Within DFT (PBE), HfGeN2 in P4/mmm is found to have a cell volume per atom of 12.0 A^3/atom.
Hg4SnGeSe8 in C2 (+1.2% uniaxial strain along [010]) was studied in r2SCAN meta-GGA, where its cell volume per atom equals 28.3 A^3/atom.
Within MACE-MPA-0 (machine-learned potential), Ga3Al2SbAs4 in R3m is found to have a cell volume per atom of 24.6 A^3/atom.
Heusler Ni2MnGe in Fm-3m was studied in PW91, where its cell volume per atom equals 12.2 A^3/atom.
Within MACE-MPA-0 (machine-learned potential), TaTiSr2O6 in I4/m is found to have a cell volume per atom of 12.9 A^3/atom.
Within DFT (PBEsol), Ga3V in Pm-3n (at 10 GPa) (remark: not the ground state; doubtful) is found to have a cell volume per atom of 14.2 A^3/atom.
Within DFT (PBE), BiSi2NbO8 in I-4m2 is found to have a cell volume per atom of 11.8 A^3/atom.
Within DFT (PBEsol), sodium orthoplumbate (Na4PbO4) in P-1 is found to have a cell volume per atom of 15.6 A^3/atom.